Calculated properties

| Crystal | System | Functional | Remark | log10(kd/s⁻¹) for desorption at 200 °C | log10(kd/s⁻¹) for desorption at 300 °C | log10(kd/s⁻¹) for desorption at 400 °C |
|---|---|---|---|---|---|---|
| CHCNH2 adsorbed on Co(0001) | - | detailed balance with unit sticking on rev-vdW-DF2 | this method missed its lab check on binding energies | -15.2 | -9.5 | -5.5 |
| CH3CHNCH3 adsorbed on Al3Sc(111) exposing both Al and Sc atoms | - | detailed balance with unit sticking on optB88-vdW//rev-vdW-DF2 | the same calculation in rev-vdW-DF2 missed its lab check on binding energies | -0.6 | 2.6 | 4.9 |
| SiO adsorbed on Ru/Si-terminated CsCl-type RuSi(110) | - | detailed balance with unit sticking on optB88-vdW//rev-vdW-DF2 | the same calculation in rev-vdW-DF2 missed its lab check on binding energies; a pose that displaces a surface atom is lower | -3.6 | -0.3 | 2.0 |
| Al(N(CH3)2)Cl2 adsorbed on Al-terminated θ-CuAl2(001) | - | detailed balance with unit sticking on RPBE//rev-vdW-DF2 | the same calculation in rev-vdW-DF2 missed its lab check on binding energies | 6.5 | 8.5 | 9.8 |
| SiO adsorbed on NiAl(110) exposing both Al and Ni atoms | - | detailed balance with unit sticking on r2SCAN+rVV10//rev-vdW-DF2 | the same calculation in rev-vdW-DF2 missed its lab check on binding energies | -11.0 | -6.3 | -3.0 |
| HCl on Si-terminated Mo3Si(110) | - | detailed balance with unit sticking on r2SCAN+rVV10//rev-vdW-DF2 | the same calculation in rev-vdW-DF2 missed its lab check on binding energies | 11.2 | 11.7 | 12.0 |
| cyclo-C(CH2CH3)CH2CH2CHCHCH_ads at the Mo(111) surface | - | detailed balance with unit sticking on r2SCAN+rVV10//rev-vdW-DF2 | the same calculation in rev-vdW-DF2 missed its lab check on binding energies | -12.6 | -7.2 | -3.4 |
| CH3CH2CH3 adsorbed on CoSi(100) exposing both Co and Si atoms | - | detailed balance with unit sticking on optB88-vdW//rev-vdW-DF2 | the same calculation in rev-vdW-DF2 missed its lab check on binding energies | 9.7 | 10.6 | 11.2 |
| TiF4 adsorbed on Ti5Si3(0001) exposing both Si and Ti atoms | - | detailed balance with unit sticking on rev-vdW-DF2 | this method missed its lab check on binding energies; the program warned about an electronic state | -8.2 | -3.8 | -0.8 |
| CH2NH on Si-terminated NiSi2(111) | - | detailed balance with unit sticking on r2SCAN+rVV10//rev-vdW-DF2 | the same calculation in rev-vdW-DF2 missed its lab check on binding energies | 1.4 | 4.2 | 6.1 |
| Al(CH3CH(CH3)O)(C2H5)2 adsorbed on Al-terminated γ-TiAl(110) | - | detailed balance with unit sticking on optB88-vdW//rev-vdW-DF2 | the same calculation in rev-vdW-DF2 missed its lab check on binding energies; some starts fell apart, so it may be short-lived | -1.8 | 1.9 | 4.5 |
| atomic Br adsorbed on Si-terminated C54-TiSi2(111) | - | detailed balance with unit sticking on optB88-vdW//rev-vdW-DF2 | the same calculation in rev-vdW-DF2 missed its lab check on binding energies | -16.0 | -10.8 | -7.1 |
| NO adsorbate on a Mo/Si-terminated (110) slab of tetragonal MoSi2 | - | detailed balance with unit sticking on r2SCAN+rVV10//rev-vdW-DF2 | the same calculation in rev-vdW-DF2 missed its lab check on binding energies; some starts fell apart, so it may be short-lived | -17.0 | -11.1 | -6.9 |
| tmeda adsorbed on Ni/Si-terminated NiSi(010) (axes b < a < c) | tmeda: tetramethylethylenediamine | detailed balance with unit sticking on rev-vdW-DF2 | this method missed its lab check on binding energies | 4.1 | 6.7 | 8.5 |
| cyclo-C(CO)CHCHCHCH_ads at the Rh(211) surface | - | detailed balance with unit sticking on optB88-vdW//rev-vdW-DF2 | the same calculation in rev-vdW-DF2 missed its lab check on binding energies | -18.8 | -12.1 | -7.5 |
| NH3 bound to the Si-terminated (210) face of HfSi (unit cell with b < c < a) | - | detailed balance with unit sticking on optB88-vdW//rev-vdW-DF2 | the same calculation in rev-vdW-DF2 missed its lab check on binding energies | 2.1 | 4.3 | 5.9 |
| CH2CO adsorbed on the W (110) facet | - | detailed balance with unit sticking on r2SCAN+rVV10//rev-vdW-DF2 | the same calculation in rev-vdW-DF2 missed its lab check on binding energies | -16.6 | -10.6 | -6.4 |
| SiI2 on Si-terminated TaSi2(10-12) | - | detailed balance with unit sticking on RPBE//rev-vdW-DF2 | the same calculation in rev-vdW-DF2 missed its lab check on binding energies; some starts fell apart, so it may be short-lived | 3.8 | 6.1 | 7.7 |
| AlI3 adsorbed on RhAl(110) exposing both Al and Rh atoms | - | detailed balance with unit sticking on r2SCAN+rVV10//rev-vdW-DF2 | the same calculation in rev-vdW-DF2 missed its lab check on binding energies; some starts fell apart, so it may be short-lived | -17.6 | -11.6 | -7.5 |
| Al(CH3CH(CH2)CH3)2Br* on Al-terminated Al3Ta(110) | - | detailed balance with unit sticking on rev-vdW-DF2 | this method missed its lab check on binding energies; some starts fell apart, so it may be short-lived | 1.1 | 4.2 | 6.4 |
| Si3H8 adsorbed on Si-terminated PtSi(011) (axes b < a < c) | - | detailed balance with unit sticking on r2SCAN+rVV10//rev-vdW-DF2 | the same calculation in rev-vdW-DF2 missed its lab check on binding energies | 11.5 | 12.3 | 12.8 |
| Rh(acac)(CO)2 adsorbed on Si-terminated MnP-type RhSi(011) (axes b < a < c) | acac: acetylacetonate | detailed balance with unit sticking on r2SCAN+rVV10//rev-vdW-DF2 | the same calculation in rev-vdW-DF2 missed its lab check on binding energies | -16.2 | -10.2 | -6.0 |
| PH3 adsorbed on Si-terminated IrSi(011) (axes b < a < c) | - | detailed balance with unit sticking on optB88-vdW//rev-vdW-DF2 | the same calculation in rev-vdW-DF2 missed its lab check on binding energies | 4.9 | 6.8 | 8.2 |
| Al(hfac)(CH3)2 adsorbed on Ru(0001) | hfac: hexafluoroacetylacetonate | detailed balance with unit sticking on optB88-vdW//rev-vdW-DF2 | the same calculation in rev-vdW-DF2 missed its lab check on binding energies; some starts fell apart, so it may be short-lived | -8.3 | -3.1 | 0.4 |